According to ωB97M-V/C-PCM//B3LYP-D4, Ge-O bond breaking by acid hydrolysis (H3O⁺, aqueous) in the Ge(OH)3-OGe(OH)3 cluster model of GeO2 (with 6 extra explicit water molecules and 1 M etchant, via an associative route) (remark: this method missed its lab check; probably too high, as the hydronium must stay beside the bond) has a free energy of the pre-reaction complex with respect to the isolated reactants at 25 °C of 32.4 kJ mol⁻¹, a free energy of the Ge–O bond-forming transition state TS1 relative to the isolated reactants at 25 °C of 50.6 kJ mol⁻¹, a relative Gibbs energy of intermediate 1 (adduct, 25 °C, separated reactants = 0) of 45.9 kJ mol⁻¹, a ΔG(separated reactants → TS2) at 25 °C (H transfer) of 54.2 kJ mol⁻¹, a ΔG of the second intermediate vs. separated reactants (adduct, 25 °C) of 48.9 kJ mol⁻¹ and a Gibbs free energy of TS3 (H transfer) relative to the separated reactants at 25 °C of 53.7 kJ mol⁻¹. According to r²SCAN-D4/SMD//B3LYP-D4, the cleavage of the Si–O bond by aqueous OH⁻ in the Si(OSiH3)F2-OSiH3 cluster model of SiO2 (with 6 extra explicit water molecules and 1 M etchant, via an associative route) (remark: this method missed its lab check) has a free energy of the pre-reaction complex with respect to the isolated reactants at 25 °C of 29.5 kJ mol⁻¹, a ΔG‡(TS1) vs. separated reactants (Si–O formation + H transfer, 25 °C) of 37.7 kJ mol⁻¹, a relative Gibbs energy of intermediate 1 (adduct, 25 °C, separated reactants = 0) of -49.0 kJ mol⁻¹, a G(TS2) − ΣG(isolated reactants) for the Si–O bond-forming step at 25 °C of -7.3 kJ mol⁻¹, a ΔG of the second intermediate vs. separated reactants (adduct, 25 °C) of -14.5 kJ mol⁻¹ and a ΔG(TS3, 2 H transfers) vs. separated reactants at 25 °C of 4.7 kJ mol⁻¹.